According to DFT-HSE06, the complex formed by an yttrium substitutional on hafnium and a lanthanum substitutional on hafnium (Y$_{Hf}$–La$_{Hf}$) in o-HfO$_2$ (Pca2$_1$) (remark: the host may rearrange around La_Hf–Y_Hf(+1)) has a total magnetization for charge state q = +1 of 1 Bohr magnetons.
According to DFT-HSE06, Si on Zr's site next to Ta on Zr's site in monoclinic ZrO2 (P21/c) has a total magnetization for charge state q = +2 of 1 Bohr magnetons, a total magnetization for charge state q = +1 of 0 Bohr magnetons and a total magnetization for charge state q = -1 of 0 Bohr magnetons.
According to DFT-HSE06, the complex formed by a silicon substitutional on aluminum and a nitrogen substitutional on oxygen (Si$_{Al}$–N$_{O}$) in α-Al$_2$O$_3$ (R$\bar{3}$c) (remark: N_O–Si_Al(+4) may not be converged) has a total magnetization for charge state q = +4 of 0 Bohr magnetons.